Computed values

crystal	space group	case	method	computed occupied-unoccupied gap [eV]
B1 PbS	-	neutral S antisite on the Pb site, 32-atom supercell	LDA	0.000
Al3ScC3	P63/mmc	neutral H interstitial, 56-atom supercell	LDA	0.000
ordered Hg0.375Zn0.625Se	Pm	As-for-Se substitution (site 5 of 8), 6.25% As doping	PBE+D3(BJ)	0.000
SnTiS2Se2	P3m1	-	rev-vdW-DF2	0.121